Al substituting for the C atom at a dangling-bond site (three Si back bonds) near the interface between SiO2 and the polar faces of 4H-SiC, 0.9 Å into the 4H-SiC from interface 2, the C face, (000-1), of 4H-SiC against SiO2
functional: DFT-r2SCAN
remark: one site in one model; shallow levels aren't counted; includes a wider rearrangement of the stack; its depth differs with its charge
favored charge state with the Fermi energy at the 4H-SiC VBM: 4 e
thermodynamically stable charge state with the Fermi level at the 4H-SiC CBM: -1 e